DFT-r2SCAN gives Ca3PbH2 [Cmcm] an E(VB) − E(VB−1) of 0.14 eV.